First-principles data

At the r2SCAN+rVV10 level, a free-standing (111) film of 5 cation layers cut from polar orthorhombic (Pca21) HfO2 (polar axis c, with 2 × (O replaced by 2 F) on each face per 45 Å² cell) (remark: not checked against measurements; includes the effect of the field from its faces' net charge; it may have no barrier to the lower form; only metastable) shows a slab excess energy over the bulk crystal and isolated HF and H2O at 0 K, divided by the combined area of both faces of 0.196 J/m², a total energy referenced to the monoclinic (P21/c) bulk crystal and isolated HF and H2O at T = 0 K of 99.8 meV per cation, an E(products) − E(reactants) per O replaced by 2 F when the clean slab reacts with HF and liberates H2O of -2.196 eV and an E − E_min (E_min: lowest energy found for this film) of 7 meV per cation.
At the r2SCAN+rVV10 level, an unsupported (101) nanosheet comprising 16 cationic layers of orthorhombic Pca21-ZrO2 (polar axis [001], no adsorbates, faces labeled by the initial (as-cut) polarization direction) (remark: not checked against measurements; the film left that phase as it relaxed, and what it became depends on the search) shows a slab energy in excess of the bulk crystal divided by the total area of both surfaces of 2.134 J/m², a ΔE_tot w.r.t. the bulk P21/c phase of 343.4 meV per cation and a vacuum level step across the film (positive-polarization side minus negative-polarization side) of 0.00 eV.
According to PBEsol on r2SCAN+rVV10 geometries, a free-standing (011) film of 12 cation layers cut from polar orthorhombic (Pca21) Hf0.5Zr0.5O2 (polar axis c, Hf and Zr in alternate planes, bare, faces named by its polarization as cut) (remark: not checked against measurements; the film left that phase as it relaxed, and what it became depends on the search) has a slab energy in excess of the bulk crystal divided by the total area of both surfaces of 1.374 J/m², a ΔE_tot w.r.t. the bulk P21/c phase of 323.1 meV per cation and a vacuum level step across the film (positive-polarization side minus negative-polarization side) of 0.00 eV.